intermediate formed when BBr$_{3}$ undergoes gas-phase ligand exchange with TiCl$_{4}$ to yield BBr$_{2}$Cl and TiBrCl$_{3}$, spin singlet, original and newly formed bonds coexisting; ωB97M-V//ωB97X-D3(BJ) (remark: not checked against measurements); enthalpy change from the free reactants at 298 K 16.6 kJ mol⁻¹
product adduct of the vapor-phase abstraction step MoO$_{2}$F$_{2}$ + SiCl$_{3}$ → MoO$_{2}$F + SiCl$_{3}$F, 2S+1 = 2; PBE0-D3(BJ)//ωB97X-D3(BJ) (remark: not checked against measurements); enthalpy change from the free reactants at 298 K -94.6 kJ mol⁻¹
reactant complex of the gas-phase abstraction Ru(cymene)(tmm) + F → Ru(cyclo[C(CH(CH3)2)CHCHC(CH2)CHCH])(tmm) + HF, doublet; cymene: p-cymene, tmm: trimethylenemethane; PBE0-D3(BJ)//ωB97X-D3(BJ) (remark: not checked against measurements); enthalpy change from the free reactants at 298 K -207.6 kJ mol⁻¹
precursor complex in the gas-phase ligand metathesis of WH$_{2}$Br$_{3}$ with AlH$_{3}$ giving WH$_{3}$Br$_{2}$ and AlH$_{2}$Br, 2S+1 = 2; ωB97M-V//ωB97X-D3(BJ) (remark: not checked against measurements; strong spin-orbit coupling is left out); enthalpy change from the free reactants at 298 K -115.5 kJ mol⁻¹
the reactant complex of the gas-phase abstraction Hf(N(CH3)2)4 + CH3 → Hf(CH3NCH2)(N(CH3)2)3 + CH4, doublet; PBE0-D3(BJ)//ωB97X-D3(BJ) (remark: not checked against measurements); enthalpy change from the free reactants at 298 K -9.1 kJ mol⁻¹
exit-channel complex of the gas-phase TaH$_{2}$Br$_{3}$ + AlH$_{3}$ → TaH$_{3}$Br$_{2}$ + AlH$_{2}$Br ligand exchange, spin multiplicity 1; r²SCAN-D4//ωB97X-D3(BJ) (remark: not checked against measurements); enthalpy change from the free reactants at 298 K -165.6 kJ mol⁻¹
pre-reaction complex of the gas-phase protolysis Hf(CH$_{3}$O)$_{3}$(NH$_{2}$) + NH$_{3}$ → Hf(CH$_{3}$O)$_{2}$(NH$_{2}$)$_{2}$ + CH$_{3}$OH, spin multiplicity 1; r²SCAN-D4//ωB97X-D3(BJ) (remark: not checked against measurements); enthalpy change from the free reactants at 298 K -60.8 kJ mol⁻¹
reactant complex of the gas-phase abstraction Rh(EtCp)(CO)2 + OH → Rh(cyclo[C(CH2CH2)CHCHCHCH])(CO)2 + H2O, 2S+1 = 2; PBE0-D3(BJ)//ωB97X-D3(BJ) (remark: not checked against measurements); enthalpy change from the free reactants at 298 K -65.3 kJ mol⁻¹
post-reaction complex of the gas-phase protolysis Pt(CH$_{2}$CHCH$_{2}$)$_{2}$ + HI → Pt(CH$_{2}$CHCH$_{2}$)I + CH$_{3}$CHCH$_{2}$, spin multiplicity 1; ωB97M-V//ωB97X-D3(BJ) (remark: not checked against measurements); enthalpy change from the free reactants at 298 K -153.6 kJ mol⁻¹
reactant complex of the gas-phase protolysis Al(CH3CH(CH3)O)(CH3)2 + N2H4 → Al(CH3CH(CH3)O)(NH2NH)(CH3) + CH4, spin multiplicity 1; PBE0-D3(BJ)//ωB97X-D3(BJ) (remark: not checked against measurements); enthalpy change from the free reactants at 298 K -109.6 kJ mol⁻¹
intermediate formed when Co(CH$_{2}$CHCH$_{2}$)(CO)$_{3}$ undergoes gas-phase ligand exchange with Al(C$_{2}$H$_{5}$)$_{3}$ to yield Co(C$_{2}$H$_{5}$)(CO)$_{3}$ and Al(CH$_{2}$CHCH$_{2}$)(C$_{2}$H$_{5}$)$_{2}$, spin singlet, original and newly formed bonds coexisting; PW6B95-D3(BJ)//ωB97X-D3(BJ) (remark: not checked against measurements); enthalpy change from the free reactants at 298 K 34.9 kJ mol⁻¹
pre-reactive complex of the abstraction Al(CH$_{3}$)$_{2}$Cl + CF$_{3}$ → Al(CH$_{2}$)(CH$_{3}$)Cl + CHF$_{3}$ in the gas phase, 2S+1 = 2; r²SCAN-D4//ωB97X-D3(BJ) (remark: not checked against measurements); enthalpy change from the free reactants at 298 K -19.9 kJ mol⁻¹
product complex of the gas-phase protolysis Mo(N(CH3)2)4 + CH3CH(CH3)OH → Mo(CH3CH(CH3)O)(N(CH3)2)3 + HN(CH3)2, spin multiplicity 1; r²SCAN-D4//ωB97X-D3(BJ) (remark: not checked against measurements); enthalpy change from the free reactants at 298 K -54.8 kJ mol⁻¹
the reactant complex of the gas-phase ligand exchange Nb(CH3)3Cl2 + BH3 → NbH(CH3)2Cl2 + BH2CH3, singlet; PBE0-D3(BJ)//ωB97X-D3(BJ) (remark: not checked against measurements); enthalpy change from the free reactants at 298 K -98.2 kJ mol⁻¹
the reactant complex of the gas-phase protolysis InF3 + HBr → InBrF2 + HF, singlet; ωB97M-V//ωB97X-D3(BJ) (remark: not checked against measurements); enthalpy change from the free reactants at 298 K -48.5 kJ mol⁻¹
the product complex of the gas-phase ligand exchange Mo((CH3)3CN)2Cl2 + Al(CH3)3 → Mo((CH3)3CN)2(CH3)Cl + Al(CH3)2Cl, singlet; r²SCAN-D4//ωB97X-D3(BJ) (remark: not checked against measurements); enthalpy change from the free reactants at 298 K -143.3 kJ mol⁻¹
product complex of the gas-phase ligand exchange Co(tmeda)Cl2 + Al(C2H5)3 → Co(tmeda)(C2H5)Cl + Al(C2H5)2Cl, quartet; tmeda: tetramethylethylenediamine; ωB97M-V//ωB97X-D3(BJ) (remark: not checked against measurements); enthalpy change from the free reactants at 298 K -97.5 kJ mol⁻¹
precursor complex in the gas-phase ligand metathesis of Ta(C$_{2}$H$_{5}$)(CH$_{3}$)$_{3}$Cl with Zn(C$_{2}$H$_{5}$)$_{2}$ giving Ta(C$_{2}$H$_{5}$)$_{2}$(CH$_{3}$)$_{3}$ and Zn(C$_{2}$H$_{5}$)Cl, spin multiplicity 1; PBE0-D3(BJ)//ωB97X-D3(BJ) (remark: not checked against measurements); enthalpy change from the free reactants at 298 K -19.3 kJ mol⁻¹
intermediate of the gas-phase oxidative addition Rh(MeCp) + SiHCl3 → RhH(SiCl3)(MeCp), S = 1, with both the original and the newly formed bonds; PW6B95-D3(BJ)//ωB97X-D3(BJ) (remark: not checked against measurements); enthalpy change from the free reactants at 298 K -136.2 kJ mol⁻¹
product complex of the gas-phase protolysis Ni(CH2CHCH2)Cp + H2O2 → Ni(OOH)Cp + CH3CHCH2, spin multiplicity 1; r²SCAN-D4//ωB97X-D3(BJ) (remark: not checked against measurements); enthalpy change from the free reactants at 298 K -46.7 kJ mol⁻¹
product complex of the gas-phase ligand exchange Sc(N(CH3)2)3 + AlCl3 → Sc(N(CH3)2)2Cl + Al(N(CH3)2)Cl2, spin multiplicity 1; ωB97M-V//ωB97X-D3(BJ) (remark: not checked against measurements); enthalpy change from the free reactants at 298 K -352.9 kJ mol⁻¹
reactant complex of the gas-phase ligand exchange Hf(N(CH3)2)3Cp + AlCl3 → Hf(N(CH3)2)3Cl + AlCpCl2, spin multiplicity 1; r²SCAN-D4//ωB97X-D3(BJ) (remark: not checked against measurements); enthalpy change from the free reactants at 298 K -183.0 kJ mol⁻¹
intermediate formed when NbH$_{2}$Cl$_{3}$ undergoes gas-phase ligand exchange with BH$_{3}$ to yield NbH$_{3}$Cl$_{2}$ and BH$_{2}$Cl, spin singlet, original and newly formed bonds coexisting; PBE0-D3(BJ)//ωB97X-D3(BJ) (remark: not checked against measurements); enthalpy change from the free reactants at 298 K -110.8 kJ mol⁻¹
exit-channel complex of the gas-phase RhCl(CO)$_{2}$ + BBr$_{3}$ → RhBr(CO)$_{2}$ + BBr$_{2}$Cl ligand exchange, spin multiplicity 1; ωB97M-V//ωB97X-D3(BJ) (remark: not checked against measurements); enthalpy change from the free reactants at 298 K -138.1 kJ mol⁻¹